Computed values

## amorphous HfO2 with 6.7 OH per nm², reaction O-[C4H12NSi]* + HfCp(OMe)3 → O-Hf(C5H5)(OMe)2* + [C4H12NSi]OMe (HfCp(OMe)3 = (cyclopentadienyl)trimethoxohafnium) at a full inhibitor layer of bis(dimethylamino)dimethylsilane (bound by SiMe2(NMe2)2 + H* → SiC4H12N* + C2H7N; 1.7 per nm²), 1.19 nm² cell, gas at 10 Pa
transition-state theory on optB88-vdW//r2SCAN+rVV10 results
remark: not checked against measurements; a higher saddle may lie on the way; no saddle was found; one patch of a glass that a learned potential made; the products lie above the transition state; with estimated vibrations
log10 of the net turnover frequency in s⁻¹ at 150 °C, neglecting competing reactions: -4.3
log10 of the net turnover frequency in s⁻¹ at 250 °C, neglecting competing reactions: -4.6
log10 of the net turnover frequency in s⁻¹ at 350 °C, neglecting competing reactions: -4.8

## TiN(100) (clean surface), H2O adsorbed on a full inhibitor layer of trimethoxy(propyl)silane (bound by Si(nPr)(OMe)3 → SiC5H13O2* + CH3O*; 1.7 per nm²), supercell area of 1.78 nm²
r2SCAN+rVV10 results
remark: this method missed its lab check on layers' densities and losses
molecular ΔE_ads (negative for binding): -0.68 eV

## model SiOCH: methylated a-SiO₂, 2.8 Si-CH₃ nm⁻², 1.4 OH nm⁻², reaction O-[C3H9Si]* + Si(NCO)4 → O-Si(NCO)3* + [C3H9Si]NCO at a full inhibitor layer of (dimethylamino)trimethylsilane (bound by SiMe3(NMe2) + H* → SiC3H9* + C2H7N; 0.7 per nm²), supercell area of 1.45 nm²
optB88-vdW//r2SCAN+rVV10 results
remark: not checked against measurements; one patch of a glass that a learned potential made; the slab may have a lower form
TS energy relative to separated reactants: 1.52 eV
activation barrier from the adsorbed state: 2.49 eV
reaction energy to the adsorbed products, relative to the separated reactants: -0.95 eV
net reaction energy with reactants and products at infinite separation: -0.42 eV